Simulation summary

The reaction Ru(C6H6)(chd) → C12H13Ru* + H* (by C-H scission; Ru(C6H6)(chd) = (benzene)(1,3-cyclohexadiene)ruthenium) at a full inhibitor layer of acetylacetone (enol) (bound by Hacac → C5H7O2* + ½ H2; 2.5 per nm²) on clean Ru(0001) (1.57 nm² surface unit cell) was studied in r2SCAN+rVV10 (remark: not checked against measurements; the inhibitors move aside, over an unknown barrier), where its reaction energy with the products still adsorbed, referenced to the separated reactants equals 0.20 eV.
the reaction cyclo[C(C)CHCHCHCH]* → cyclo[C(C)CCHCHCH]* + H* on Rh(211) was studied in RPBE//rev-vdW-DF2 (remark: not checked against measurements), where its energy change of the surface reaction, each species adsorbed on its own equals 0.58 eV.
Within optB88-vdW//r2SCAN+rVV10, the reaction BuSH → SBu* + H* (by S-H scission; BuSH = butanethiol) on amorphous HfO2 with 6.7 F per nm² (1.19 nm² cell) (remark: not checked against measurements; one patch of a glass that a learned potential made; the slab has a lower form) is found to have a reaction energy with the products still adsorbed, referenced to the separated reactants of -0.53 eV.
the decomposition of surface-bound CH3CH(CH2)NC(CH3)O to surface-bound CH3CH(CH)NC(CH3)O and hydrogen adatom on Co(0001) was studied in rev-vdW-DF2 (remark: not checked against measurements), where its energy change of the surface reaction, each species adsorbed on its own equals -0.12 eV.
The reaction O-H* + Ru(PhEt)(Et-chd) → O-Ru(Et-chd)(PhEt·H)* (Ru(PhEt)(Et-chd) = (1-ethyl-1,4-cyclohexadiene)(ethylbenzene)ruthenium) on β-Si3N4(0001) with 6.0 OH/nm² and 6.0 NH/nm² (1.50 nm² surface unit cell) was studied in ωB97M-V//r2SCAN+rVV10 (remark: not checked against measurements; the slab has a lower form), where its reaction energy with the products still adsorbed, referenced to the separated reactants equals -0.29 eV.
Within optB88-vdW//rev-vdW-DF2, the NiSi(010) surface step SiH2I(ad) → SiH2(ad) + I(ad) (Ni/Si-terminated, cell edges b < a < c) (remark: not checked against measurements) is found to have an energy change of the surface reaction, each species adsorbed on its own of -0.76 eV.
Within r2SCAN+rVV10//rev-vdW-DF2, ring opening of adsorbed cyclo[C(CH3)(NCH3)N(CH3)Si] to SiC(CH3)(NCH3)2* on Ir(111) (remark: not checked against measurements) is found to have an energy change of the surface reaction, each species adsorbed on its own of 2.44 eV.
Within ωB97M-V//r2SCAN+rVV10, the ligand transfer O* + PCl3 → O-PCl2* + Cl*, which hands Cl to a top Zn atom (originally bonded to 3 O) on bare wurtzite ZnO(10-10) (1.34 nm² cell) (remark: not checked against measurements) is found to have a ΔE_rxn (separated reactants → product) of -3.10 eV.
the reaction TiCpCl3* + H* → TiCl3* + CpH* on N/Ti-terminated TiN(100) was studied in rev-vdW-DF2 (remark: this method puts whole depositions too far uphill), where its energy change of the surface reaction, each species adsorbed on its own equals -0.16 eV.
the elementary step PF2* → PF* + F* on the Si-terminated (011) surface of IrSi (axes b < a < c) was studied in RPBE//rev-vdW-DF2 (remark: not checked against measurements), where its energy change of the surface reaction, each species adsorbed on its own equals -0.95 eV.
Within rev-vdW-DF2, bond scission in MoI2* yielding MoI* + I* on hexagonal MoSi2(10-11) terminated by Si atoms (remark: this method puts whole depositions too far uphill; the surface itself rearranges) is found to have an energy change of the surface reaction, each species adsorbed on its own of -0.25 eV.
Within r2SCAN+rVV10//rev-vdW-DF2, the elementary step SiBr2CH3* + * → CH3* + SiBr2* on Si-terminated Mo3Si(110) (remark: not checked against measurements) is found to have an energy change of the surface reaction, each species adsorbed on its own of 0.37 eV.
Within r2SCAN+rVV10//rev-vdW-DF2, the dissociation of adsorbed NH2 into adsorbed NH and H on Mo/N-terminated β-Mo2N(001) (remark: not checked against measurements) is found to have an energy change of the surface reaction, each species adsorbed on its own of -0.14 eV.
Within optB88-vdW//rev-vdW-DF2, the reaction CH3NH* → CH3N* + H* on Ru/Si-terminated CsCl-type RuSi(110) (remark: not checked against measurements) is found to have an energy change of the surface reaction, each species adsorbed on its own of -0.13 eV.
The etch step F2(g) → F (on a further Si and a further Si) + F (on its neighbour Si), with the surface's Si-Si parted (the first reaction of F2 near the Ge-Si dimer bond of (*Si)2(*SiH)GeH; Ge in place of the reacting Si atom) on Si(100)-(2×1) passivated with one H per dimer atom (two per dimer) (surface unit cell of 1.18 nm²) was studied in ωB97M-V//r2SCAN+rVV10 (remark: not checked against measurements), where its ΔE_rxn (separated reactants → product) equals -6.06 eV.
Within RPBE//rev-vdW-DF2, the reaction of adsorbed Al(CH3)2 with adsorbed MoO2Br2 to form adsorbed Al(CH3)2Br and MoO2Br on Mo(321) (remark: this method puts whole depositions too far uphill) is found to have an energy change of the surface reaction, each species adsorbed on its own of 0.27 eV.